a lone Rh ad-atom on Hf(0001) was studied in DFT-PBEsol, where its d_min(adatom–Hf) at the lowest-energy adsorption site equals 2.51 angstrom, its Δz from the clean surface's topmost atom, at the most stable binding site equals 1.75 angstrom, its abs(ms) of the adatom from Hirshfeld partitioning, lowest-energy adsorption site equals 0.00 μB and its relative energy of the hcp site with respect to the fcc site equals 0.367 eV.